| crystal | space group | functional | result |
|---|---|---|---|
| C15 CeNi2 | - | r2SCAN | second-order elastic constant C11 183 GPa; second-order elastic constant C12 110 GPa; second-order elastic constant C44 50.1 GPa |
| intermetallic TiPt2Cu | I4/mmm | r2SCAN | second-order elastic constant C11 303 GPa; second-order elastic constant C12 192 GPa; second-order elastic constant C13 186 GPa; second-order elastic constant C33 312 GPa; second-order elastic constant C44 117 GPa; second-order elastic constant C66 159 GPa |
| SrCa3Si4 | Pmm2 | r2SCAN | second-order elastic constant C11 119 GPa; second-order elastic constant C12 29.0 GPa; second-order elastic constant C13 27.4 GPa; second-order elastic constant C22 98.9 GPa; second-order elastic constant C23 31.6 GPa; second-order elastic constant C33 87.4 GPa |
| ordered CaGa0.5Al1.5 | R-3m | r2SCAN | second-order elastic constant C11 123 GPa; second-order elastic constant C12 28.5 GPa; second-order elastic constant C13 31.3 GPa; second-order elastic constant C33 115 GPa; second-order elastic constant C44 45.0 GPa; second-order elastic constant C14 -0.5 GPa |
| intermetallic La2Au3Zn4Sn | P-4m2 | r2SCAN | second-order elastic constant C11 107 GPa; second-order elastic constant C12 73.3 GPa; second-order elastic constant C13 84.5 GPa; second-order elastic constant C33 114 GPa; second-order elastic constant C44 31.7 GPa; second-order elastic constant C66 12.9 GPa |
| BOYS (Sr3Y(BO3)3) | R-3 | r2SCAN | second-order elastic constant C11 107 GPa; second-order elastic constant C12 35.1 GPa; second-order elastic constant C13 30.2 GPa; second-order elastic constant C33 131 GPa; second-order elastic constant C44 46.2 GPa; second-order elastic constant C14 -6.9 GPa |
| Ba10Cu5O17 (barium copper oxide) | P-1 | r2SCAN | second-order elastic constant C44 44.2 GPa; second-order elastic constant C55 34.5 GPa; second-order elastic constant C66 35.3 GPa; second-order elastic constant C14 9.0 GPa; second-order elastic constant C15 6.7 GPa; second-order elastic constant C16 -5.8 GPa |
| Bi2AuSe2 (bismuth gold selenide) | P2_1/m | r2SCAN+rVV10 | second-order elastic constant C46 -0.4 GPa |
| AsBCrO | Pmc2_1 | r2SCAN | second-order elastic constant C44 69.4 GPa; second-order elastic constant C55 66.7 GPa; second-order elastic constant C66 71.7 GPa |
| intermetallic NbW2Mo | Immm | r2SCAN | second-order elastic constant C11 481 GPa; second-order elastic constant C12 167 GPa; second-order elastic constant C13 164 GPa; second-order elastic constant C22 435 GPa; second-order elastic constant C23 219 GPa; second-order elastic constant C33 423 GPa |
| Ca2Pt3CuSi4 (calcium platinum copper silicide) | P-4m2 | r2SCAN | second-order elastic constant C11 197 GPa; second-order elastic constant C12 70.0 GPa; second-order elastic constant C13 112 GPa; second-order elastic constant C33 204 GPa; second-order elastic constant C44 55.2 GPa; second-order elastic constant C66 28.7 GPa |
| AgMnCrS4 (silver manganese chromium sulfide) | Imma | r2SCAN | second-order elastic constant C11 119 GPa; second-order elastic constant C12 56.2 GPa; second-order elastic constant C13 70.1 GPa; second-order elastic constant C22 128 GPa; second-order elastic constant C23 72.3 GPa; second-order elastic constant C33 109 GPa |